crystal	space group	system	method	remark	surface energy [J m⁻²]
Al₅Co₄V	P4/mmm	(101)-oriented surface, 8.3 Å thick film	DFT (PBEsol)	-	2.90
MoNb	Fd3̄m	(311)-oriented surface, 7.7 Å thick film	hybrid DFT (HSE06)	doubtful: it includes the strain energy of another functional's geometry	3.18
Sc2TiZn3	P4/mmm	(101) surface, 12.3 Å film	hybrid DFT (HSE06)	doubtful: it includes the strain energy of another functional's geometry	1.76
Sc₅Si₃	I4/mcm	(101)-oriented surface, 11.9 Å thick film	MACE-MPA-0 (machine-learned potential)	-	1.26
PtCaAs	P6̄m2	(112̄0)-oriented surface, 6.3 Å thick film	DFT (r2SCAN)	-	1.09
NbNi3	R-3m	(0001) surface, 6.4 Å film	DFT (r2SCAN)	-	2.32
CuSc₂Mg₂	I4/mmm	(110)-oriented surface, 9.2 Å thick film	DFT (PBEsol)	-	1.13
Ga₂IrCr	Fm3̄m	(110)-oriented surface, 4.3 Å thick film	DFT (PBEsol)	-	1.55
BaRu2Ge2	Fddd	(010) surface, 7.9 Å film	GAM	doubtful: it includes the strain energy of another functional's geometry	1.20
RuYO₄	P2₁/c	(001)-oriented surface, 7.2 Å thick film	optB88-vdW	doubtful: it includes the strain energy of another functional's geometry	1.38
In₄Cu	P4/nbm	(001)-oriented surface, 11.5 Å thick film	SG4	doubtful: it includes the strain energy of another functional's geometry	0.54
Pt₅Ru	P4/mmm	(110)-oriented surface, 5.8 Å thick film	SevenNet-l3i5 (machine-learned potential)	-	1.73